DFT results

When a Va_{Te} (q = 0) center (site 2 of 4) in triclinic Sb6S2Te7 [No. 2] (calculated in a cell of 30 atoms) is calculated with rVV10, the mean outward displacement of first-shell atoms from the defect site is -0.140 Å and the max. displacement of host atoms is 0.618 Å.